PBEsol predicts that the band of the rock of NH2 bonded to Si (the higher in wavenumber of 2 such; one mode per cell) at the reacting site after the step N-H* + Hf(NMe2)4 → N-Hf(NMe2)3* + HNMe2 on amorphous Si3N4 surface carrying 4.3 × 10¹⁴ NH2/cm² and 4.3 × 10¹⁴ NH/cm² (1.2 nm² cell) (remark: not checked against measurements; one small patch, and a learned potential made the glass; the product may have lower forms) has an out-of-plane IR intensity per cell of 8.8 km/mol.
HSE06-D3(BJ) predicts that the band of the rock of NH2 bonded to Al (the lower in wavenumber of 2 such; 2 modes per cell) at the reacting site after the step N-H* + HfCl4 → N-HfCl3* + HCl on AlN(10-10) passivated with one NH2 group on every outermost Al and one H atom on every outermost N (0.9 nm² cell) (remark: not checked against measurements; this method's intensities are noisy here, and weak ones by twofold or more; the product may have lower forms; less sure, as it couples to atoms that were held) has an out-of-plane IR intensity per cell of 0.9 km/mol.
PBEsol predicts that the band of the antisymmetric C-H stretch of CH3 bonded to three Ru (6 modes per cell) at the reacting site after the step AlMe2* → AlMe* + Me* (earlier: AlMe3 monomer dissociates at its bond to Me) on clean Ru(0001) surface (1.0 nm² cell) (remark: not checked against measurements; one Me had left the Al atom beforehand, which the equation doesn't show; the product may have lower forms) has an out-of-plane IR intensity per cell of 0.0 km/mol.
r2SCAN+rVV10 gives the band of the symmetric Mo-O stretch of O bonded to C and two Mo (mixed with the skeletal bend at O bonded to C and two Mo; one mode per cell) at the reacting site after the step OMe* → H2C=O* + H* (earlier: OMe is adsorbed alone) on clean Mo(110) surface (1.1 nm² cell) (remark: not checked against measurements; the product may have lower forms) an out-of-plane IR intensity per cell of 4.2 km/mol.
PBEsol gives the band of the bend of OH bonded to Ga (mixed with the bend of OH bonded to two Zn; the higher in wavenumber of 2 such; one mode per cell) at the reacting site after the step O-HfCl3* + H2O → O-HfCl2(OH)* + HCl (earlier: HfCl4 binds at O-H and loses Cl as HCl) on amorphous InGaZnO4 surface with 6.9 OH groups per nm² (1.2 nm² cell) (remark: not checked against measurements; one small patch, and a learned potential made the glass; other bonds also changed, which the equation doesn't show; the product may have lower forms; rough, from few k-points) an infrared band strength per cell, summed over the two in-plane axes of 360 km/mol.
PBEsol gives the band of the Hf-N stretch of N bonded to two C and Hf (mixed with the rock of CH3 bonded to N; symmetric N-C stretch of CH3 bonded to N; one mode per cell) at the reacting site after the step O-H* + HfCp(NMe2)3 → O-Hf(NMe2)3* + CpH on α-cristobalite SiO2(101) with a single-silanol density of 4.9 nm⁻² (1.6 nm² cell) (remark: not checked against measurements; the product may have lower forms) an out-of-plane IR intensity per cell of 10 km/mol.
rev-vdW-DF2 gives the band of the umbrella of CH3 bonded to Si (one mode per cell) at the reacting site after the step SiH3CH3(g) → SiH2CH3* + H* (at the two atoms of one dimer (bare Si and bare Si)) on clean (2 × 1) Si(001) surface (2.4 nm² cell) (remark: not checked against measurements; the product may have lower forms) an out-of-plane IR intensity per cell of 1.0 km/mol.
rev-vdW-DF2 gives the band of the antisymmetric Ru-C stretch of C bonded to O and Ru (mixed with the skeletal bend at Ru bonded to six C and O; one mode per cell) at the reacting site after the step Ru(chd)(CO)3 → Ru(chd)(CO)2* + CO (chd = 1,3-cyclohexadiene) on hydroxylated α-Al2O3(0001) (15.3 bridging OH/nm²) (1.4 nm² cell) (remark: not checked against measurements; the product may have lower forms) an out-of-plane IR intensity per cell of 0.3 km/mol.